Compound  Symmetry  Method  Result
ZnAl  R-3m  r2SCAN  Zn–Al nearest-neighbor distance 2.75 angstrom
Ho₆Ni₂Ga  Immm  r2SCAN  shortest Ni–Ni bond length 2.39 angstrom; Ho–Ni nearest-neighbor distance 2.68 angstrom; Ho–Ga nearest-neighbor distance 2.96 angstrom
C₂H₈Cl₅Hg₂N  P2₁/c  r²SCAN+rVV10  N–H nearest-neighbor distance 1.03 angstrom; H–C nearest-neighbor distance 1.08 angstrom; H–Cl nearest-neighbor distance 2.21 angstrom; Hg–Cl nearest-neighbor distance 2.39 angstrom
Sc₁₂Co₆Si  Im3̄  r2SCAN  shortest Co–Co bond length 2.13 angstrom; Sc–Co nearest-neighbor distance 2.46 angstrom; Sc–Si nearest-neighbor distance 3.14 angstrom
CuIrSiS4  Imma  r2SCAN  Cu–S nearest-neighbor distance 2.27 angstrom; Si–S nearest-neighbor distance 2.28 angstrom; Ir–S nearest-neighbor distance 2.36 angstrom
CoNiIr  Cmcm  r2SCAN  Co–Ni nearest-neighbor distance 2.55 angstrom; Ni–Ir nearest-neighbor distance 2.55 angstrom
Sr₂PdCuN  P4/mmm  r2SCAN  Cu–N nearest-neighbor distance 1.85 angstrom; Sr–N nearest-neighbor distance 2.65 angstrom; Sr–Pd nearest-neighbor distance 3.23 angstrom
Ba₂AgO₂F  R3̄m  r2SCAN  Ag–O nearest-neighbor distance 2.03 angstrom; Ba–O nearest-neighbor distance 2.53 angstrom; Ba–F nearest-neighbor distance 2.95 angstrom
RbK2ScV2O8  P-3m1  r2SCAN  V–O nearest-neighbor distance 1.65 angstrom; Sc–O nearest-neighbor distance 2.11 angstrom; K–O nearest-neighbor distance 2.62 angstrom; Rb–O nearest-neighbor distance 3.05 angstrom
BaMnRuO₆  P312  r²SCAN+U  Mn–O nearest-neighbor distance 1.89 angstrom; Ru–O nearest-neighbor distance 1.91 angstrom; Ba–O nearest-neighbor distance 2.68 angstrom
Na3ThI7  Cm  r²SCAN+rVV10  Na–I nearest-neighbor distance 3.08 angstrom; Th–I nearest-neighbor distance 3.13 angstrom
Ti2TaRh  P4/mmm  r2SCAN  Ti–Rh nearest-neighbor distance 2.69 angstrom; Ti–Ta nearest-neighbor distance 2.82 angstrom